Simulation summary

- Ag2AsBaP (I4mm, tetragonal): LDA mean density of states in a window of roughly ±0.2 eV centred on EF 0.359 states/eV per atom
- epsilon-Ag3Sn (Pmmn), +1.5% biaxial strain in the (001) plane: PBE mean density of states in a window of roughly ±0.2 eV centred on EF 0.273 states/eV per atom, ⟨σ∥⟩ (tension positive) 1.269 GPa
- S2Ti (P-3m1, trigonal), -3% biaxial strain in the (0001) plane: GFN1-xTB (tight binding) (remark: doubtful: it relaxed to a cell whose proportions differ from the given one's by over 8%) mean density of states in a window of roughly ±0.2 eV centred on EF 0.266 states/eV per atom, ⟨vF⟩ 1.100 10⁵ m/s, strain-induced change in total energy 12.45 meV per atom, ⟨σ∥⟩ (tension positive) -4.225 GPa
- CuO, sheet: r2SCAN+D3(BJ) mean density of states in a window of roughly ±0.2 eV centred on EF 0.436 states/eV per atom
- MoNbS4 (P-6m2, hexagonal), on the lattice of MoReS4: PBE+D3(BJ) mean density of states in a window of roughly ±0.2 eV centred on EF 0.411 states/eV per atom
- CoAgSn2 (Pmn21): PBE mean density of states in a window of roughly ±0.2 eV centred on EF 0.581 states/eV per atom
- LiNaNb2S6 (R32, rhombohedral): LDA (remark: doubtful) mean density of states in a window of roughly ±0.2 eV centred on EF 0.130 states/eV per atom
- D022 Al3Hf: PBE mean density of states in a window of roughly ±0.2 eV centred on EF 0.321 states/eV per atom, ⟨vF⟩ 6.444 10⁵ m/s, G_VRH 83.31 GPa, VRH-averaged elastic modulus E 198.3 GPa, C11 188.4 GPa, C12 87.21 GPa
- PtPd3Ge2Si2 (Amm2): PBEsol mean density of states in a window of roughly ±0.2 eV centred on EF 0.230 states/eV per atom
- Cu: PBE+SOC mean density of states in a window of roughly ±0.2 eV centred on EF 0.313 states/eV per atom, ⟨vF⟩ 10.76 10⁵ m/s
- CoMnSn (P6_3/mmc, hexagonal): PBEsol mean density of states in a window of roughly ±0.2 eV centred on EF 0.758 states/eV per atom, spin polarization near EF -16.89 %, highest spin magnetic moment among all atomic sites 2.817 Bohr magnetons
- F4MgPd (Cmmm, orthorhombic): PBE mean density of states in a window of roughly ±0.2 eV centred on EF 0.910 states/eV per atom